| Formula | Symmetry | Case | Theory | Result |
|---|---|---|---|---|
| Ca2ScIn9 | I4/mmm | - | optB88-vdW | density of states within about 0.4 eV of the Fermi energy 0.488 states/eV per atom |
| ScTaS4 | P2/m | - | HSE06+D3(BJ) | calculated band gap 0.44 eV |
| CuFeBr2I2 | P1 | -1% biaxial strain parallel to (001) | r²SCAN | largest local magnetic moment (spin contribution) 3.725 Bohr magnetons; elastic strain energy 0.196 meV atom⁻¹; mean biaxial stress (tension positive) -0.097 GPa |
| Ag3Pd3Sn2 | R3m | - | r²SCAN | V/N 17.2 Å³/atom |